Computed values

| formula | space group | functional | formation energy [eV per atom] |
|---|---|---|---|
| trigonal Al3Cu2Ir | P-3m1 | DFT (PBEsol) | -0.49 |
| tetragonal SnCu4O5 | I4/m | DFT (PBEsol) | -0.73 |